amorphous GaZnO_x (Ga/Zn = 2/1), Ga atom (bonded to 5 O at 1.88 to 2.03 Å), no defects, quench #2 / r²SCAN with semicore states (remark: such values missed their lab check; a learned potential made the glass) / ⁷¹Ga quadrupole coupling constant (C_Q): -13.2 MHz
the gas-phase dissociation BF2Cl⁻ → BFCl + F⁻ / ωB97M-V//ωB97X-D3(BJ) (remark: not checked against measurements; the ion is at best metastable) / D(0 K): 3.70 eV
Hf₀.₅Zr₀.₅O₂:Ti (Pca2₁, Ti on 6.25% of cation sites), biaxially strained (0%) (111) film, one Hf₁₅Zr₁₅Ti₂O₆₄ special quasi-random supercell, monodomain state, direction 1 the long axis and direction 3 the polar axis, with P measured from fluorite / r²SCAN (remark: not checked against measurements) / elastic stiffness constant C11: 295 GPa / elastic stiffness constant C22: 381 GPa / elastic stiffness constant C33: 377 GPa / elastic stiffness constant C23: 113 GPa / elastic stiffness constant C13: 71 GPa / elastic stiffness constant C12: 103 GPa
α-cristobalite SiO2(101) with 4.9 single silanols per nm², C atom (in CH3Al; bonded to 3 H and Al) of the adsorbed product of the step O-AlMe2* + H → O-AlMe* + CH4 (earlier: AlMe3 monomer binds at O-H and loses Me as CH4), coverage 0.61 per nm² / r²SCAN ΔSCF on r²SCAN+rVV10 geometries (remark: its lab check passed, but had no case like this; the product may have lower forms) / C 1s core-level binding energy (CLBE, from the surface's pre-adsorption vacuum level, aligned to one measured peak): 289.09 eV
Ni(CH₂CHCH₂)₂* dissociation into Ni(CH₂CHCH₂)* and CH₂CHCH₂* on the Al/Ni-terminated NiAl(110) surface / rev-vdW-DF2 (remark: this method puts whole depositions too far uphill) / reaction energy E_rxn, non-interacting separate adsorbates: -0.45 eV
Si-terminated TaSi₂(101̄2) surface with one Si atom at 1.9 Å depth replaced by Ge / RPBE on rescaled rev-vdW-DF2 geometries (remark: the same calculation in rev-vdW-DF2 missed its lab check on pure metals) / Ge-for-Si substitution energy vs. solid germanium and silicon: 0.61 eV / segregation energy relative to the equivalent site 4.2 Å below the surface (negative if this site is favored): 0.07 eV
substitutional F on the O site in amorphous Ga-Zn-O (Ga:Zn = 1:2), in place of an O atom that was bonded to four Zn atoms at 1.95, 1.97, 2.00 and 2.02 Å / r²SCAN (remark: a learned potential made the glass; not checked against measurements; one site in one model; in a larger cell the conduction band may take its electrons; includes a lasting rearrangement of the glass) / Ec − ε(+/-): -0.91 eV
a-InGaZnO (In:Ga:Zn = 1:4:1), Zn atom (neighbours O at 1.90, 1.92, 2.00 and 2.23 Å; H at 1.76 Å; nearest metal Zn at 2.82 Å; 1.76 Å from the defect) at interstitial H (charge 0; as H on metal; nearest metals Zn at 1.7 Å, Zn at 1.8 Å, Ga at 2.9 Å, Ga at 3.0 Å and In at 3.1 Å) / LAK on r²SCAN geometries (remark: a learned potential made the glass; the structure isn't a minimum in HSE06; this form is never the stable one in HSE06) / s-channel spin population in the atom's projector augmented-wave sphere: -0.010 electrons / p-orbital spin population in the atom's PAW sphere: 0.008 electrons / d-orbital spin population in the atom's PAW sphere: 0.066 electrons
amorphous HfO₂ with 6.7 OH/nm², reaction [C5H9O2]* + HfCp(NMe2)3 → NMe2* + [C5H9O2]Hf(C5H5)(NMe2)2* (HfCp(NMe2)3 = (cyclopentadienyl)tris(dimethylamido)hafnium) at a full inhibitor layer of pivalic acid (bound by tBuCOOH + OH* → C5H9O2* + H2O; 3.3 per nm²), less one molecule per cell,, 1.19 nm² supercell, gas pressure 10 Pa / transition-state theory on r²SCAN+rVV10 (remark: not checked against measurements; a product has no bond to the surface, and might desorb; an unconfirmed saddle; one patch of a glass that a learned potential made; with estimated vibrations) / common logarithm of the rate coefficient for the reverse process (per second) at 250 °C: -4.0
fluorinated α-Al2O3(0001), with 10.2 F per nm², ligand transfer F* + SiCl4 → Cl* + SiFCl3, which hands Cl to a top Al atom (originally bonded to 2 O and 2 F), 1.37 nm² cell / r²SCAN+rVV10 (remark: the starting site has a lower form) / r(Cl-Al) at the TS, bond formed: 2.20 Å / r(Si-F) at the TS, bond formed: 1.84 Å / r(Si-Cl) at the TS, bond broken: 2.47 Å / r(F-Al) at the TS, bond broken: 1.82 Å / lower bound on the imaginary frequency of the transition state: 58 cm⁻¹
Σ17 STGB with boundary plane (530) and tilt axis [001] in cubic-diamond Si / r²SCAN (remark: not checked against measurements) / γGB: 0.644 J m⁻² / GB excess volume per unit area: 0.01 Å
amorphous TiO₂ with 4.1 OH/nm², reaction C4H12NSi* + H2O → C4H13NOSi + H* at a full inhibitor layer of bis(dimethylamino)dimethylsilane (bound by SiMe2(NMe2)2 + H* → SiC4H12N* + C2H7N; 2.0 per nm²), cell footprint 1.46 nm² / r²SCAN+rVV10 (remark: one patch of a glass that a learned potential made) / dTS(Si–O) of the bond formed in the reaction: 2.19 Å / dTS(H–O) of the bond formed in the reaction: 0.97 Å / dTS(O–H) of the bond cleaved in the reaction: 2.05 Å / dTS(Si–O) of the bond cleaved in the reaction: 1.76 Å / lower bound on the imaginary frequency of the transition state: 134 cm⁻¹